Computed values

We ran r2SCAN on rubidium palladium carbide (Rb<sub>2</sub>PdC<sub>2</sub>) in P-3m1, #164 and found that its rate of change of the band gap with pressure is 42.0 meV/GPa, its calculated band-gap deformation potential dE_g/d ln V is -1.10 eV, its calculated dE_g^dir/d ln V is -1.10 eV and its bulk modulus of elasticity is 26.2 GPa.

We ran r2SCAN+rVV10 on Cu2Ga2Te3S in C2 and found that its rate of change of the band gap with pressure is 67.7 meV/GPa, its calculated band-gap deformation potential dE_g/d ln V is -4.32 eV, its calculated dE_g^dir/d ln V is -4.32 eV and its bulk modulus of elasticity is 63.8 GPa.

When Li<sub>6</sub>Zr<sub>6</sub>HCl<sub>18</sub> in P1, #1 is calculated with r2SCAN, the rate of change of the band gap with pressure is -12.8 meV/GPa, the calculated band-gap deformation potential dE_g/d ln V is 0.30 eV, the calculated dE_g^dir/d ln V is 0.32 eV and the bulk modulus of elasticity is 23.6 GPa.

When barium copper oxide (Ba<sub>2</sub>Cu<sub>3</sub>O<sub>6</sub>) in P2/m, #10 is calculated with r2SCAN, the rate of change of the band gap with pressure is -6.6 meV/GPa, the calculated band-gap deformation potential dE_g/d ln V is 0.48 eV, the calculated dE_g^dir/d ln V is 0.42 eV, the normalized volume derivative of the magnetic moment, (V/M)(dM/dV) is 0.34 and the bulk modulus of elasticity is 72.9 GPa.

We ran r2SCAN on Y2Pd2O7 in Fd-3m and found that its rate of change of the band gap with pressure is 11.4 meV/GPa, its calculated band-gap deformation potential dE_g/d ln V is -2.28 eV, its calculated dE_g^dir/d ln V is -2.93 eV and its bulk modulus of elasticity is 200 GPa.

When K2BeF4 in Pnma is calculated with r2SCAN, the rate of change of the band gap with pressure is 182 meV/GPa, the calculated band-gap deformation potential dE_g/d ln V is -6.46 eV, the calculated dE_g^dir/d ln V is -6.46 eV and the bulk modulus of elasticity is 35.5 GPa.

When calcium palladium titanium oxide (CaPd<sub>3</sub>Ti<sub>4</sub>O<sub>12</sub>) in Im-3, #204 is calculated with r2SCAN, the rate of change of the band gap with pressure is 6.4 meV/GPa, the calculated band-gap deformation potential dE_g/d ln V is -1.48 eV, the calculated dE_g^dir/d ln V is -1.48 eV and the bulk modulus of elasticity is 232 GPa.

We ran r2SCAN on MgGe(BO<sub>3</sub>)<sub>2</sub> in R-3, #148 and found that its rate of change of the band gap with pressure is 28.0 meV/GPa, its calculated band-gap deformation potential dE_g/d ln V is -4.49 eV, its calculated dE_g^dir/d ln V is -9.04 eV and its bulk modulus of elasticity is 161 GPa.

We ran r2SCAN on aluminum chromium sulfide (Al<sub>2</sub>CrS<sub>4</sub>) in P-1, #2 and found that its rate of change of the band gap with pressure is -68.6 meV/GPa, its calculated band-gap deformation potential dE_g/d ln V is 4.48 eV, its calculated dE_g^dir/d ln V is 3.48 eV, its normalized volume derivative of the magnetic moment, (V/M)(dM/dV) is 0.32 and its bulk modulus of elasticity is 65.3 GPa.

When Pb2CoWO6 in C2/m is calculated with r2SCAN+U, the rate of change of the band gap with pressure is -23.1 meV/GPa, the calculated band-gap deformation potential dE_g/d ln V is 3.44 eV, the calculated dE_g^dir/d ln V is 3.35 eV, the normalized volume derivative of the magnetic moment, (V/M)(dM/dV) is 0.00 and the bulk modulus of elasticity is 149 GPa.

When barium silver magnesium fluoride (BaAgMgF<sub>6</sub>) in C2/m, #12 is calculated with r2SCAN, the rate of change of the band gap with pressure is -8.6 meV/GPa, the calculated band-gap deformation potential dE_g/d ln V is 0.43 eV, the calculated dE_g^dir/d ln V is 0.62 eV, the normalized volume derivative of the magnetic moment, (V/M)(dM/dV) is -0.05 and the bulk modulus of elasticity is 49.9 GPa.

We ran r2SCAN+U on iron gallium oxide (FeGa<sub>2</sub>O<sub>4</sub>) in I4<sub>1</sub>/amd, #141 and found that its rate of change of the band gap with pressure is 19.5 meV/GPa, its calculated band-gap deformation potential dE_g/d ln V is -3.73 eV, its calculated dE_g^dir/d ln V is -4.22 eV, its normalized volume derivative of the magnetic moment, (V/M)(dM/dV) is 0.03 and its bulk modulus of elasticity is 192 GPa.